DFT results

## Ru₆₅Zr₃₅ as a non-crystalline solid, melt-quenched
PBEsol results
remark: a learned potential made the glass
DOS at the Fermi level: 0.93 states/(eV atom)

## amorphous In-Zn oxide (In:Zn = 2:1), O atom (bonded to 2 In and 2 Zn; 3.12 Å from the defect) at an O vacancy with one H 3.7 Å away (charge -1; as H on metal; the missing O was bonded to 1 In and 2 Zn; the metals nearest to the vacant site are Zn at 1.7 Å, In at 1.8 Å, Zn at 1.8 Å, Zn at 3.0 Å and In at 3.4 Å)
r2SCAN results
remark: such values missed their lab check; a learned potential made the glass; it may ionize in a larger cell; metals trap two of the electrons, and in HSE06 such forms are almost never as stable as charge +1
¹⁷O NMR quadrupolar coupling parameter C_Q: -1.74 MHz
asymmetry parameter η of the electric field gradient tensor: 0.83

## 4H-CSi, complex of B incorporated on the C sublattice and Al incorporated on the Si sublattice (B_C–Al_Si), 4H polytype, charge +1, spin 1/2, on the hexagonal site of Si and the quasi-cubic site of C, about Cs symmetry, nucleus: C with 4 Si at 1.89 to 1.91 Å, 2.85 Å from the atom with the most spin, mean of 2 alike
r2SCAN on HSE06 geometries results
remark: this charge is never the stable one; probably depends on the cell's size; a mean over unlike nuclei or directions; in a test radical the isotropic part was over 25% off the all-electron value
isotropic ¹³C hyperfine coupling constant: 7.47 MHz
¹³C anisotropic hyperfine parameter b (A∥ = a + 2b): 3.60 MHz

## surface reaction O₃* → O₂* + O* on the (211) face of rhodium at an initial methylcyclopentadienyl (MeCp) coverage of 1.7 nm⁻², 1.78 nm² cell
r2SCAN+rVV10//rev-vdW-DF2 results
remark: not checked against measurements; an adsorbed state may be short-lived; it may split as it lands; the layer rearranges into a lower form than its reference; the layer has a lower arrangement that the search missed; the slab's lower magnetic state isn't used
reaction energy for separately adsorbed reactants and products: -2.91 eV

## HfSiO4 [I41/amd], B on Si's site next to interstitial H, charge -1, spin 1/2, about C1 symmetry, nucleus: O with 1 Si at 1.65 Å and 2 Hf at 2.08 to 2.26 Å, 2.81 Å from the atom with the most spin
HSE06 results
remark: this charge is never the stable one
¹⁷O HFC principal value Aii (lowest in magnitude): -38.5 MHz
intermediate-magnitude principal value of the ¹⁷O hyperfine tensor: -38.6 MHz
principal component of A(¹⁷O) with the largest absolute value: -60.1 MHz
core-polarization contribution to the ¹⁷O isotropic hyperfine coupling constant: 4.98 MHz

## wurtzite ZnO [P63mc], In on Zn's site next to Li on Zn's site, in its lowest form at each charge
r2SCAN results
remark: not checked against measurements
defect relaxation volume for q = 0: 3.4 Å³
formation energy sensitivity to equibiaxial tensile strain in the (001) plane for the defect with charge 0, ∂E_form/∂ε: -62 meV/%
strain derivative of the defect formation energy for uniaxial stress along [100] (tensile strain positive), charge state 0, minimum over defect orientations: -17 meV/%
strain derivative of the defect formation energy for uniaxial stress along [100] (tensile strain positive), charge state 0, maximum over defect orientations: -14 meV/%

## Ge(100)-(2×1), with one Cl on each dimer atom, surface Cl atom (bonded to Hf of the adsorbate; 0.1 Å above the adsorbate-free surface's top heavy atom) beside reacted Hf(NMe2)4 (turned into C8H24ClHfN4 (with Cl from the slab, on Ge)), coverage 0.78 per nm²
PBEsol ΔSCF on r2SCAN+rVV10 geometries results
remark: its lab check passed, but had no case like this; other products may be lower
Cl 2p3/2 core-level binding energy (CLBE, from the surface's pre-adsorption vacuum level, aligned to one measured peak): 203.51 eV

## amorphous ternary oxide containing gallium and zinc in a mole ratio of 2 to 1, O atom (bonded to 2 Ga and 2 Zn at 1.87 to 2.37 Å), defect-free, quenched sample 8
HSE06 on r2SCAN geometries results
remark: such values missed their lab check; a learned potential made the glass
¹⁷O NMR quadrupolar coupling parameter C_Q: 4.18 MHz

## N vacancy close to the GaN(11̄00)/Si₃N₄ interface, 0.5 Å into the GaN from interface 2, at a site bonded to 3 Ga + 1 Si
HSE06 results
remark: one site in one model; includes a wider rearrangement of the stack; involves a charge at which the stack's own anions bond to each other; not converged with the cell's size; this method missed its lab check
effective Hubbard correlation energy U of the defect at charge +2: -0.73 eV

## PtAl2 [Fm-3m], Ir migration by the vacancy mechanism, on Al's site, paired with a vacancy of Al
RPBE on r2SCAN geometries results
remark: not checked against measurements; activation energies built on it missed their lab check
activation energy for migration in three dimensions: 2.12 eV
energy of the highest solute–vacancy exchange transition state above the lowest-energy solute–vacancy pair: 2.12 eV

## amorphous indium gallium zinc oxide with an atomic ratio of In:Ga:Zn = 10:1:1, O atom (of a hydroxyl; neighbours In at 2.14 Å (which has 6 O), In at 2.20 Å (5 O), In at 2.39 Å (6 O); H at 0.974 Å; 0.97 Å from the defect) at an O vacancy holding two H (charge +2; as one H on metal and a hydroxyl; the missing O was bonded to 2 In and 1 Ga; nearest metals Ga at 1.8 Å, In at 2.0 Å, In at 2.3 Å, In at 3.2 Å and In at 3.5 Å)
r2SCAN results
remark: such values missed their lab check; a learned potential made the glass
¹⁷O NMR quadrupolar coupling parameter C_Q: -6.09 MHz
asymmetry parameter η of the electric field gradient tensor: 0.60

## beta-Ga₂O₃, C incorporated on the O sublattice (C_O), threefold (two tetrahedral Ga neighbors) O site, charge -1, 1 unpaired electron, no free-carrier scattering, 1e20 defects/cm³, 300 K, relaxation-time approximation
PBEsol (partly with r2SCAN force constants) + T-matrix and Boltzmann transport results
remark: the same calculation in r2SCAN missed its lab check on dopants that give free carriers; the defect's scattering is probably a little low; leaves out scattering by the defect's spin or reorientation
upper cutoff frequency for 50% of the cumulative phonon thermal conductivity: 2.1 THz
phonon mean free path Λ corresponding to a normalized cumulative thermal conductivity of 50%: 77 nm

## wurtzite AlN [P63mc], Li on Al's site next to S on N's site, in its lowest form at each charge
HSE06 results
remark: not checked against measurements
lowest eigenvalue of the elastic dipole tensor in charge state +1, with the Fermi level at the VBM (positive for lattice expansion): 15.9 eV
intermediate principal value of the elastic dipole tensor (positive = expansive) for charge state +1, Fermi level at the VBM: 16.0 eV
P1 in the +1 charge state for EF = Ev (elastic dipole principal values ordered P1 ≥ P2 ≥ P3, positive for dilatation of the crystal): 20.3 eV

## gas-phase dissociation Zn(dmp)2⁺ → Zn(dmp) + dmp⁺ (rearranged), dmp: 3-dimethylaminopropyl
ωB97M-V//ωB97X-D3(BJ) results
remark: not checked against measurements
D(0 K): 1.77 eV

## GaP, complex of N incorporated on the P sublattice and Mg incorporated on the Ga sublattice (N_P–Mg_Ga), charge -1, atom: N with 3 Ga at 2.00 Å and 1 Mg at 2.11 Å, part of the defect
r2SCAN ΔSCF results
remark: such values missed their lab check; one k-point can split like atoms by about 0.3 eV
ΔEB(N 1s) relative to N_P (q = 0): -0.76 eV
N 1s initial-state CLS vs. N_P (q = 0): -0.95 eV
N 1s XPS shift due to final-state effects (referenced to nitrogen substituting for phosphorus in the 0 charge state): 0.19 eV

## α-Al₂O₃ [R3̄c], complex of Ge incorporated on the Al sublattice and C incorporated on the Al sublattice (Ge_Al–C_Al), charge 0, C3 symmetry, atom: the defect's C, with 3 O and 1 Al as neighbours
r2SCAN results
on-site force constant along the stiffest axis (all other atoms fixed): 34.0 eV/Å²
on-site force constant along the intermediate principal axis (all other atoms fixed): 22.7 eV/Å²
lowest eigenvalue of the single-atom Hessian (all other atoms frozen): 22.5 eV/Å²

## quartz (O₂Si) [P3₂21], complex of P incorporated on the Si sublattice and C incorporated on the O sublattice (P_Si–C_O), net spin 2 μB at charge +1 and 1 μB at charge 0
r2SCAN results
remark: such barriers missed their lab check, and real ones can be far lower
Marcus activation energy for electron capture by the defect in charge state +1: 1.66 eV
height of the crossing point above the initial-state minimum in the configuration coordinate diagram, hole capture at q = 0: 0.27 eV
hole capture barrier from Marcus theory (initial charge state 0): 0.22 eV

## Hf₀.₅Zr₀.₅O₂ (polar orthorhombic, No. 29) doped with La and W on 6.25% and 3.12% of the cation sites respectively, stress-free, one quasi-random Zr15Hf14La2WO64 cell
HSE06 on r2SCAN+rVV10 geometries results
remark: not checked against measurements
calculated bandgap energy (counting any defect levels): 4.02 eV

## a shorted capacitor of polar (Pca21) HfO2 (111) between Ru(0001) electrodes, 6 cation planes thick, hcp Ru strained to fit the film, abrupt single-domain model, polarization counted from cubic fluorite, with 1/2 O added and 1/2 H added for each outermost cation at its top interface, polarized away from the top interface
LDA on r2SCAN+rVV10 geometries results
remark: not checked against measurements
out-of-plane internal field E_int in the film (positive if parallel to the polarization): -1.2 MV/cm

## Al-site Ni at the [001] symmetric tilt Σ5 (310) boundary in the L1₂ intermetallic Al₃Sc, most stable site, one solute atom per 1.06 nm²
r2SCAN results
nearest Al neighbor distance of the Ni solute: 2.42 Å
nearest Sc neighbor distance of the Ni solute: 3.18 Å
Ni solute Voronoi volume: 15.0 Å³

## clean (111)-oriented Cu₂O surface, surface O atom (bonded to 3 Cu, and to Zn of the adsorbate; 0.3 Å below the adsorbate-free surface's top heavy atom) beside reacted ZnEt2 (split into C2H5Zn (on Cu and O) and C2H5O (with O from the slab, with no bond to the surface)), coverage 0.81 per nm²
r2SCAN on r2SCAN+rVV10 geometries results
remark: another termination may be more stable; the surface is metastable, as it has a lower form; includes a rearrangement of the slab; other products may be lower
initial-state Bader charge of O (no core hole): -1.14 e
Bader atomic charge q(O) in the core-hole final state, hole charge counted: -0.77 e

## a Si dangling bond (backed by three N) with added S near the interface of SiO2 on Si3N4, 6.8 Å into the amorphous Si3N4 from interface 1
TASK results
remark: one site in one model; a metastable level in HSE06; a lower structure may be missing; the passivant also bonds to other atoms; the same calculation in HSE06 missed its lab check
thermodynamic transition level ε(-1/-2) relative to the valence band maximum of amorphous Si₃N₄: 2.88 eV
thermodynamic transition level ε(-2/-3) relative to the valence band maximum of amorphous Si₃N₄: 2.06 eV

## amorphous ternary oxide containing indium and gallium in a mole ratio of 1 to 2, O atom (neighbours Ga at 1.84 Å (which has 4 O), Ga at 1.91 Å (4 O), Ga at 1.94 Å (3 O); 2.43 Å from the defect) at an O vacancy (charge 0; the missing O was bonded to 2 In and 1 Ga; nearest metals Ga at 1.4 Å, In at 2.1 Å, In at 2.5 Å, Ga at 2.9 Å and Ga at 3.3 Å)
LAK ΔSCF on r2SCAN geometries results
remark: not checked against measurements; a learned potential made the glass
O 1s core-level shift (CLS) from the mean O binding energy in the pristine film: 0.32 eV

## Si, Te at a substitutional site (Te_Si), charge +2
r2SCAN + T-matrix results
remark: not checked against measurements
lowest frequency of resonant phonon scattering, identified from phase shifts, sharp or broad: 2.8 THz

## PbGeSSe monolayer of the SnS structure type whose top side carries Ge and Se and whose bottom side carries Pb and S, uniform polarization reversal at fixed lattice
r2SCAN+rVV10 results
remark: not checked against measurements
transition barrier between opposite polarization states: 86.11 meV per 4-atom cell

## monoclinic ZrO2 [P21/c], Mg on Zr's site next to Ta on Zr's site, charge -2, spin 1/2, about C1 symmetry, nucleus: Zr with 7 O at 2.07 to 2.26 Å, 3.47 Å from the atom with the most spin
DD-PBE0 on HSE06 geometries results
remark: hardly checked against measurements for such a metal; the isotropic part lacks core polarization
axial hyperfine parameter b of ⁹¹Zr (defined by A∥ = a + 2b): -0.63 MHz

## Ru(0001), with a quarter layer of O in hcp hollows (2×2), Co atom (in C12H9Co2O6; bonded to 5 C, and to 2 Ru of the surface) of reacted dicobalt hexacarbonyl tert-butylacetylene (split into C12H9Co2O6 (on O and Ru) and H (on Ru)), coverage 0.57 per nm²
r2SCAN on r2SCAN+rVV10 geometries results
remark: other products may be lower
initial-state Bader charge of Co (no core hole): 0.58 e
Bader atomic charge q(Co) in the core-hole final state, hole charge counted: 0.42 e
core-hole-induced increase in the adsorbate's Bader electron count (overestimates CT): 0.95

## aqueous hydrolysis of the silicon model compound Si(SiH₃)(OH)₂-SiH₃ at the Si-Si bond, 1 further explicit water, in pure water, an alternative to the lowest path found, direct path with no adduct
ωB97M-V/SMD//B3LYP-D4 results
remark: this method missed its lab check
overall free-energy barrier ΔG‡ (25 °C, largest climb from the reactants or any earlier minimum): 115.2 kJ/mol

## intermediate 2 of the F⁻-induced Si-N bond cleavage of SiF₃-NHSi(CH₃)₃, a cluster model of SiCN, in water, 3 further explicit waters, etchant at 1 mol/L, associative path; at this point: adduct
ωB97M-V/SMD//B3LYP-D4 results
Wiberg bond order (WBO) of the silicon–nitrogen bond to the leaving group: 0.64
central Si atomic charge (IAO): 1.94 e
q_IAO(leaving N): -1.16 e
Wiberg bond order (WBO) of the new silicon–oxygen bond: 0.32

## polar orthorhombic (Pca21) HfO2 with Si on 3.12% of the cation sites and Ce on 3.12% of the cation sites, stress-free, one quasi-random Hf30SiCeO64 cell, uniform polarization reversal through the tetragonal structure
r2SCAN+rVV10 results
remark: the tetragonal structure is distorted
volume per cation site (TS): 33.51 Å³
calculated bandgap energy (at the transition state): 2.44 eV

## Ti(CH₃NCH₂)(N(CH₃)₂)/Ti₅Si₃(0001) (Si/Ti termination)
rev-vdW-DF2 results
remark: the program warned about an electronic state
minimum adsorbate–surface Ti–Si distance: 2.48 Å
minimum Ti-Ti bond length between adsorbate and surface: 2.70 Å
minimum adsorbate–surface C–Ti distance: 2.28 Å
minimum adsorbate–surface H–Ti distance: 2.11 Å
minimum adsorbate–surface N–Ti distance: 2.13 Å
max. Ti-N bond length (adsorbate): 2.12 Å

## reaction MoH2Cp2* → MoHCp2* + H* on Mo(110) precovered with 1.7 (Cp) per nm², 1.75 nm² cell
RPBE//rev-vdW-DF2 results
change in apparent activation energy relative to the clean surface, both measured from the gas phase: 1.16 eV